r²SCAN+rVV10 run on double perovskite ReBa₂LiO₆(111) slab [Fm-3m, No. 225] finished: surface energy = 0.82 J/m²
HSE06 run on M'-TaGdO₄ finished: calculated band gap = 5.67 eV